| Formula | Case | Theory | Remark | Result |
|---|---|---|---|---|
| θ-Al₂O₃ | F diffusing interstitially, singly negative | RPA+ on r2SCAN's orbitals | this method missed its lab check | ΔEm ([0 1 0] direction) 0.68 eV |
| wurtzite AlN | Si diffusing interstitially, net charge 0 | HSE06 | - | migration barrier within the (0 0 1) plane 0.67 eV |
| 4H-SiC | migration of the N_C–Vac_C pair, doubly positive, unpaired electrons: 1 | HSE06 | this method missed its lab check | migration energy within the (0 0 1) plane 4.36 eV |
| bixbyite In₂O₃ | migration of the Be_In–Vac_In pair, net charge -4 | RPA+ on r2SCAN's orbitals | The guest and the vacancy have formal charges of one sign, so they may repel, and be kept together only by the definition; this method missed its lab check | energy barrier for migration in three dimensions 1.98 eV |
| rhombohedral LiTaO₃ | migration of the S_O–Vac_O pair, doubly positive | HSE06 | The lowest form's or the saddle's largest moves, in the smaller cell and then in HSE06, add up to over 0.8 Å, so HSE06's value is less sure | migration barrier within the (0 0 1) plane 1.67 eV |
| ZrO2 | Zn migration by the interstitial mechanism, monoclinic, charge 0 | HSE06 | this method missed its lab check | migration barrier at least along [0 1 0] 2.72 eV |
| polar orthorhombic HfO₂ | Be diffusing interstitially, doubly positive | HSE06 | this method missed its lab check | ΔEm ([0 0 1] direction) 0.87 eV |
| TiO2 | Mn migration by the interstitial mechanism, anatase, charge +3, unpaired electrons: 4 | RPA+ on HSE06's orbitals | this method missed its lab check | energy barrier for migration in three dimensions 1.02 eV |
| zincblende BN | Hf diffusing interstitially, net charge +4 | HSE06 | r2SCAN's value in the smaller cell, where this and the later corrections are taken, differs from the larger cell's by 0.25 eV; this method missed its lab check | energy barrier for migration in three dimensions 4.29 eV |